First-principles data

Calculations on a substitutional P impurity at the O site (2-fold site) in PbTiO3 (Cmm2) (-2.4% biaxial strain in the (110) plane, 1/24 doping) with PBE yield a total spin magnetic moment of the cell of 1 μB and a largest atomic spin magnetic moment of 0.291 μB.
Calculations on the neutral As vacancy (site 3 of 5) in Al4BAs5 (Cm) (30-atom simulation cell) with PBEsol (remark: doubtful: the moment doesn't fit the electron count, so bands are partly filled on this k-mesh) yield a total spin magnetic moment of the cell of 0.502 μB and a largest atomic spin magnetic moment of 0.026 μB.
With LDA, we obtain for a substitutional Bi impurity at the Si site in Ge3Si3N8 (R3) (on 1 of 6 sublattice sites) (remark: doubtful: the moment doesn't fit the electron count, so bands are partly filled on this k-mesh) a total spin magnetic moment of the cell of 0.778 μB and a largest atomic spin magnetic moment of 0.093 μB.
With revPBE, we obtain for the neutral Si vacancy in alpha-cristobalite SiO2 (P41212) (24-atom simulation cell) a total spin magnetic moment of the cell of 4 μB and a largest atomic spin magnetic moment of 0.916 μB.
Calculations on P substituting for O (site 2 of 3) in SnSi2O6 (C2) (1 in 24) with PBEsol yield a total spin magnetic moment of the cell of 1 μB and a largest atomic spin magnetic moment of 0.374 μB.
With RPBE, we obtain for B substituting for C (next to 4 Si) in Si2C3 (R-3m) (16.7% B) (remark: doubtful) a total spin magnetic moment of the cell of 0.206 μB and a largest atomic spin magnetic moment of 0.068 μB.
Calculations on a substitutional Al impurity at the Zn site (6-fold site) in Zn2Mn3O8 (P63mc) (on 1 of 4 sublattice sites) with PBEsol yield a total spin magnetic moment of the cell of 17 μB and a largest atomic spin magnetic moment of 2.274 μB.
With LDA, we obtain for a neutral S-on-W antisite (site 2 of 3) in W3MoS4Te4 (P3m1) (36-atom simulation cell) (remark: doubtful) a total spin magnetic moment of the cell of 0.001 μB.
Calculations on Ge substituting for Sb in LiSbSe2 (P21/m) (25% Ge) with PBE (remark: doubtful: the moment doesn't fit the electron count, so bands are partly filled on this k-mesh) yield a total spin magnetic moment of the cell of 0.641 μB and a largest atomic spin magnetic moment of 0.052 μB.
With LDA, we obtain for the neutral Cl vacancy in TlCl (Fm-3m) (32-atom simulation cell) (remark: doubtful) a total spin magnetic moment of the cell of 0.481 μB and a largest atomic spin magnetic moment of 0.089 μB.
With PBE, we obtain for a substitutional N impurity at the O site (site 1 of 4) in CdZnSnO4 (Pmc21) (dopant: N, 6.25%) (remark: doubtful: the k-mesh, or the interpolation on it, may be too coarse) a total spin magnetic moment of the cell of 1.031 μB.
With BLYP, we obtain for a substitutional Hg impurity at the B site in BAl3N4 (P-43m) (on 1 of 4 sublattice sites) (remark: doubtful: the moment doesn't fit the electron count, so bands are partly filled on this k-mesh) a total spin magnetic moment of the cell of 0.649 μB and a largest atomic spin magnetic moment of 0.072 μB.
Calculations on a neutral O interstitial in graphite (C) (P63/mmc) (36-atom simulation cell) with rev-vdW-DF2 (remark: doubtful) yield a total spin magnetic moment of the cell of 0.111 μB and a largest atomic spin magnetic moment of 0.019 μB.
With r2SCAN+D3(BJ)-ATM, we obtain for a substitutional As impurity at the S site (next to 2 Cd and 2 Zn) in CdZn2S3 (I-4m2) (on 1 of 15 sublattice sites) a total spin magnetic moment of the cell of 1 μB and a largest atomic spin magnetic moment of 0.253 μB.
With PBEsol, we obtain for Al substituting for Ge in GeSiO4 (C2221) (1 in 4) a total spin magnetic moment of the cell of 1 μB and a largest atomic spin magnetic moment of 0.141 μB.
With PBEsol, we obtain for a substitutional P impurity at the O site (next to 5 Ca and 1 Cd) in Ca3CdO4 (Cmmm) (on 1 of 16 sublattice sites) a total spin magnetic moment of the cell of 0.998 μB and a largest atomic spin magnetic moment of 0.306 μB.
Calculations on a neutral Al vacancy (site 2 of 2) in defect chalcopyrite CdAl2Te4 (I-4) (35-atom cell) with PBE (remark: doubtful: the moment doesn't fit the electron count, so bands are partly filled on this k-mesh) yield a total spin magnetic moment of the cell of 0.747 μB and a largest atomic spin magnetic moment of 0.097 μB.
With PBEsol, we obtain for a neutral H interstitial in layered alpha-LiAlO2 (28-atom simulation cell) a total spin magnetic moment of the cell of 1 μB.
With r2SCAN, we obtain for P substituting for O (site 3 of 4) in ZrTi3O8 (P2) (1 in 16) a total spin magnetic moment of the cell of 1 μB and a largest atomic spin magnetic moment of 0.207 μB.
Calculations on a neutral P-on-Si antisite in Cs2SiAsP (Ima2) (30-atom simulation cell) with PBE yield a total spin magnetic moment of the cell of 0.995 μB and a largest atomic spin magnetic moment of 0.237 μB.
Calculations on a substitutional Li impurity at the Cd site in NaCdP (P63mc) (on 1 of 8 sublattice sites) with PBEsol (remark: doubtful) yield a total spin magnetic moment of the cell of 0.145 μB and a largest atomic spin magnetic moment of 0.016 μB.
Calculations on the neutral Pb vacancy in Li2PbGeS4 (I-42m) (32-atom simulation cell) with r2SCAN (remark: doubtful: the moment doesn't fit the electron count, so bands are partly filled on this k-mesh) yield a total spin magnetic moment of the cell of 0.740 μB and a largest atomic spin magnetic moment of 0.042 μB.
Calculations on a substitutional Si impurity at the As site in SrIn2As2 (P63/mmc) (on 1 of 12 sublattice sites) with PBEsol (remark: doubtful: the moment doesn't fit the electron count, so bands are partly filled on this k-mesh) yield a total spin magnetic moment of the cell of 0.552 μB and a largest atomic spin magnetic moment of 0.032 μB.
Calculations on a substitutional Pb impurity at the Ga site in GaAlO3 (R-3) (on 1 of 8 sublattice sites) with mBJ yield a total spin magnetic moment of the cell of 1 μB and a largest atomic spin magnetic moment of 0.250 μB.